[r2SCAN] Mo₄U₂Rb₆O₂₁ (P-1): volume = 18 Å³ per atom